Calculated properties

According to a mean-field microkinetic model on r2SCAN+rVV10//rev-vdW-DF2 (worse than guessing on published processes), ABC-type thermal ALD of Mo on Mo(110) (A = Mo(CO)6, B = NH3, C = H2) (doses: 10 Pa for 2 s then 100 Pa for 10 s then 100 Pa for 10 s, with 5 s purges) (remark: this model missed its lab check; the model has no sink for the precursor's carbon, so any that stays limits growth; saturation is unsure, as dense layers rebuild the surface; unlimited, CVD-like growth from an endless supply of gas, with solid C favoured) has a net Mo growth per cycle at 200 °C of 3.4 atoms/nm².
At the level of a mean-field microkinetic model on r2SCAN+rVV10//rev-vdW-DF2 (worse than guessing on published processes), thermal ALD, film: Mo5Si3, starting surface: Mo5Si3(110), Si-terminated, pulse sequence: Mo(C6H6)2, SiH4, H2 (doses: 10 Pa for 2 s then 100 Pa for 10 s then 100 Pa for 10 s, with 5 s purges) (remark: this model missed its lab check; the model has no sink for the precursor's carbon, so any that stays limits growth; no growth of Mo5Si3, with solid SiC favoured; that may be false, as this functional puts deposition too far uphill; the lack of growth may be false, as a ligand can't leave in the model) shows a net Mo growth per cycle at 200 °C of 0.00 atoms/nm², a net Si growth per cycle at 200 °C of 0.00 atoms/nm², a net Mo growth per cycle at 300 °C of 0.00 atoms/nm² and a net Si growth per cycle at 300 °C of 0.00 atoms/nm².
According to a mean-field microkinetic model on RPBE//rev-vdW-DF2 (worse than guessing on published processes), thermally activated ALD of MoSi2 on the silicon-terminated (10-11) plane of its hexagonal form, dosing MoO2Br2 and then SiH4 (doses: 10 Pa for 2 s then 100 Pa for 10 s, with 5 s purges) (remark: this model missed its lab check; some by-products' volatility is assumed; saturation is unsure, as dense layers rebuild the surface; no growth of MoSi2, with solid SiO2 favoured; that may be false, as this functional puts deposition too far uphill) has a net Mo growth per cycle at 100 °C of 0.00 atoms/nm², a net Si growth per cycle at 100 °C of 0.00 atoms/nm², a net Mo growth per cycle at 200 °C of 0.00 atoms/nm², a net Si growth per cycle at 200 °C of 0.0056 atoms/nm², a net Mo growth per cycle at 300 °C of 0.0053 atoms/nm² and a net Si growth per cycle at 300 °C of 0.011 atoms/nm².
According to a mean-field microkinetic model on r2SCAN+rVV10//rev-vdW-DF2 (worse than guessing on published processes), Mo2N deposited by thermal ALD (Mo(C6H6)2 pulse, then NH3 pulse, then H2 pulse) on Mo/N-terminated β-Mo2N(001) (doses: 10 Pa for 2 s then 100 Pa for 10 s then 100 Pa for 10 s, with 5 s purges) (remark: this model missed its lab check; the model lacks some of a nitride's states, so a lack of growth may be false; the model has no sink for the precursor's carbon, so any that stays limits growth; saturation is unsure, as dense layers rebuild the surface; no growth of Mo2N; that may be false, as this functional puts deposition too far uphill; the lack of growth may be false, as a ligand can't leave in the model) has a net Mo growth per cycle at 100 °C of 0.00 atoms/nm², a net N growth per cycle at 100 °C of 0.00 atoms/nm², a net Mo growth per cycle at 200 °C of 0.00 atoms/nm² and a net N growth per cycle at 200 °C of 0.00 atoms/nm².